Simulation summary

| crystal | space group | system | functional | result |
|---|---|---|---|---|
| triclinic Zn3Cd2S4Se | P1 | - | SevenNet-0+D3(BJ) (machine-learned potential) | G_VRH 20.66 GPa; aggregate Young's modulus Y (VRH) 56.13 GPa; Γ-point frequency of the computational cell's topmost phonon branch 287.9 cm^-1; ΔH_mix relative to Cd5S4Se (I-4) and Zn5S4Se (I-4) 7.347 meV per atom; ν (Hill average) 0.358; longitudinal wave velocity of the polycrystalline aggregate 4.463 km s⁻¹ |
| orthorhombic ScGaAlN3 | Cmc21 | Ga_Sc^{×} center, 24-atom supercell, referenced to the pure elements | PBEsol | formation enthalpy 2.6 eV |